DFT results

a mean-field microkinetic model on r2SCAN+rVV10//rev-vdW-DF2 (worse than guessing on published processes) gives thermal ALD of Ru on Ru(0001) using sequential CpRu(CO)2Me, O3 and H2 pulses (doses: 10 Pa for 2 s then 100 Pa for 10 s then 100 Pa for 10 s, with 5 s purges) (remark: this model missed its lab check; the model has no sink for the precursor's carbon, so any that stays limits growth; no growth of Ru, with solid C favoured; that may be false, as this functional puts deposition too far uphill) a net Ru loading per cycle at T = 200 °C of 0.00 atoms/nm².